Simulation summary

formula  case  method  remark  calculated band gap Eg (counting any defect levels) [eV]
wurtzite GaN alloyed with Li and Si at 12.5% and 25% of the cation sites, respectively  σ = 0, single SQS configuration, Ga30Si12Li6N48  DFT-HSE06  this method missed its lab check  2.70